1. α-cristobalite SiO2(101) with 4.9 single silanols per nm², reaction O-Sb(OEt)2* + H → O-Sb(OEt)* + EtOH (ligand's removal by a hydrogen atom; following O-H* + Sb(OEt)3 → O-Sb(OEt)2* + EtOH; the grafted Sb is bonded to one O of the surface), 1.63 nm² cell: transition-state theory on r2SCAN+rVV10 (remark: not checked against measurements; a lower path may exist) log10 r (r in s⁻¹ per free site), from the gas phase at 1 Torr and 100 °C -0.7, log10 r (r in s⁻¹ per free site), from the gas phase at 1 Torr and 200 °C 0.5, log10 r (r in s⁻¹ per free site), from the gas phase at 1 Torr and 300 °C 1.2, log10 r (r in s⁻¹ per free site), from the gas phase at 1 Torr and 400 °C 1.7
2. monoclinic hafnium oxide, Ti dopant on a Hf site adjacent to a Zr dopant on a Hf site, charge +1, spin 1/2, about C1 symmetry, nucleus: Ti with 7 O at 1.88 to 2.24 Å, part of the defect, 2.06 Å from the atom with the most spin: DD-PBE0 on HSE06 geometries spin-up minus spin-down electron count in the atom's Voronoi cell -0.035 electrons